| compound | space group | case | theory | bulk CBM minus lowest unoccupied surface-state energy [eV] | isotropic surface stress f (tensile positive) [N/m] |
|---|---|---|---|---|---|
| SrY2RhO6 | P21/c | (11-1) surface, ending in O over Y2O and O | DFT (r2SCAN) | 0.11 | 2.3 |